Calculated properties

NbWO4 (space group Cmmm)
functional: MS2
remark: doubtful: it includes the strain energy of another functional's geometry
formation energy per atom: -2.19 eV per atom